Calculated properties

1. In2TiBr2Cl4 (No. 12): r2SCAN+U+rVV10 mean atoms-in-molecules (AIM) charge on In 0.84 e, mean atoms-in-molecules (AIM) charge on Ti 2.08 e, mean atoms-in-molecules (AIM) charge on Br -0.59 e, mean atoms-in-molecules (AIM) charge on Cl -0.65 e
2. LiTiI4 (No. 10): r2SCAN+U+rVV10 in-plane m_h* 2.2 m₀, density of states effective mass of holes 3.8 m₀, effective valence band density of states (300 K) 1.9e+20 per cm³, E(VB) − E(VB−1) in the spin channel of the valence-band maximum 0.00 eV, energy separation between the spin-up and spin-down valence-band maxima 0.08 eV